Computed values

Calculations on Ru2Ni6Si3Ge (Pm, monoclinic) (+1% biaxial strain in the (100) plane) with r²SCAN yield a lattice constant a of 5.505 Å, a unit-cell parameter b of 3.649 Å, a c of 7.025 Å, a mass density of 8.370 g cm⁻³, a mean NN distance of 2.307 Å and a smallest first-neighbour distance of silicon of 2.246 Å. With PET-OMat-S (machine-learned potential), we obtain for CaPdIn4 (Cmcm, orthorhombic) an average volume per atom of 24.4 Å3/atom. Calculations on Ba2RuPdZn (Imm2, orthorhombic) with r²SCAN yield a density of states within about 0.2 eV of the Fermi energy of 0.497 states/eV per atom. Calculations on Mn5Ir4 (I4/mmm, tetragonal) with HSE12s (remark: not the ground state) yield a net magnetization of 2.35 μB per atom. With r²SCAN+D3(BJ), we obtain for ZrNiAs (Cmcm, orthorhombic) a mass density of 7.496 g cm⁻³, a mean NN distance of 2.390 Å, a lattice constant a of 3.614 Å, a unit-cell parameter b of 14.02 Å, a c of 3.933 Å and an average distance from the As site to the atoms in its nearest-neighbour shell of 2.220 Å. With GFN1-xTB (tight binding), we obtain for ZrTi3Se12 (Cm, monoclinic) (-1% uniaxial strain along [100]) (remark: doubtful) a strain energy of 1.704 meV per atom and a tension-positive uniaxial stress of -2.794 GPa. With r²SCAN, we obtain for CuNiO2 (Pmmm) a longest center-to-vertex distance in the Ni coordination polyhedron of 1.884 Å. Calculations on Ti3Pt2Ni (P2_1/m, monoclinic) with GGA-PBEsol yield a density of states within about 0.4 eV of the Fermi energy of 0.945 states/eV per atom, a GH of 54.53 GPa, a modulus of elasticity (Hill average) of 148.2 GPa, a ν_VRH of 0.359, a polycrystalline longitudinal sound velocity of 4.705 km/s and an isotropic aggregate VS of 2.208 km/s.